{"formula": "Sr3W2O9", "sg": "R-3c", "xc": "hybrid DFT (HSE06)", "formation energy from the elements [eV atom⁻¹]": -2.69}
{"formula": "In₄IrBa", "sg": "Pmma", "xc": "DFT (r2SCAN)", "formation energy from the elements [eV atom⁻¹]": -0.48}
{"formula": "NdS2", "sg": "P21/c", "xc": "r²SCAN+rVV10", "formation energy from the elements [eV atom⁻¹]": -2.08, "experiment": "NdS2 (phase not stated): formation enthalpy -138.8 kcal/mol (298 K)"}
{"formula": "Ti2C", "sg": "Fd-3m", "xc": "r²SCAN+rVV10", "formation energy from the elements [eV atom⁻¹]": -0.76}
{"formula": "Pt₂Ta", "sg": "Cmcm", "xc": "DFT (r2SCAN)", "formation energy from the elements [eV atom⁻¹]": -0.82}
{"formula": "GaAlBr4", "sg": "Pnna", "xc": "hybrid DFT (HSE06)", "formation energy from the elements [eV atom⁻¹]": -1.08}
{"formula": "CeZr2GeO8", "sg": "I-42m", "xc": "r²SCAN+rVV10", "formation energy from the elements [eV atom⁻¹]": -3.29}
{"formula": "Tb2ZrSe5", "sg": "Pnma", "xc": "DFT (r2SCAN)", "formation energy from the elements [eV atom⁻¹]": -1.94}
{"formula": "Sb₄SiTe₇", "sg": "P-3m1", "xc": "r²SCAN+D4", "formation energy from the elements [eV atom⁻¹]": -0.06}
{"formula": "Al₄Dy₃", "sg": "P-4m2", "xc": "DFT (r2SCAN)", "formation energy from the elements [eV atom⁻¹]": -0.32}
{"formula": "ThOS", "sg": "P4/nmm", "xc": "DFT (r2SCAN)", "formation energy from the elements [eV atom⁻¹]": -3.36}
{"formula": "Ag₃SrF₆", "sg": "Cmmm", "xc": "DFT (r2SCAN)", "formation energy from the elements [eV atom⁻¹]": -2.09}
{"formula": "Pt₃Te₂", "sg": "Cmcm", "xc": "r²SCAN+rVV10", "formation energy from the elements [eV atom⁻¹]": 0.01}
{"formula": "NbMn2B4", "sg": "Immm", "xc": "DFT (r2SCAN)", "formation energy from the elements [eV atom⁻¹]": -0.60}
{"formula": "Ga₂Ta₅As", "sg": "I4/mcm", "xc": "r²SCAN+rVV10", "formation energy from the elements [eV atom⁻¹]": -0.43}
{"formula": "CrV₅", "sg": "Cmmm", "xc": "revTPSS", "formation energy from the elements [eV atom⁻¹]": -0.02}
{"formula": "Nb₂ZrZnO₈", "sg": "P2", "xc": "hybrid DFT (HSE06)", "formation energy from the elements [eV atom⁻¹]": -2.76}
{"formula": "Be₃Ta", "sg": "R-3m", "xc": "DFT (r2SCAN)", "formation energy from the elements [eV atom⁻¹]": -0.26}
{"formula": "Mg₅Te₄Se", "sg": "I-4m2", "xc": "HSEsol", "formation energy from the elements [eV atom⁻¹]": -1.08}
{"formula": "Cr4GaAlC2", "sg": "P-6m2", "xc": "DFT (r2SCAN)", "formation energy from the elements [eV atom⁻¹]": -0.11}
{"formula": "In₂O₅P", "sg": "P-1", "xc": "DFT (r2SCAN)", "formation energy from the elements [eV atom⁻¹]": -2.10}
{"formula": "Hf₂Sc₃Sb₃", "sg": "P6₃/mcm", "xc": "DFT (r2SCAN)", "formation energy from the elements [eV atom⁻¹]": -0.82}
{"formula": "D019 InTi₃", "sg": "P6₃/mmc", "xc": "DFT (r2SCAN)", "formation energy from the elements [eV atom⁻¹]": -0.18}
{"formula": "GaTi₃C₄", "sg": "Pm-3m", "xc": "DFT-PBEsol", "formation energy from the elements [eV atom⁻¹]": -0.26}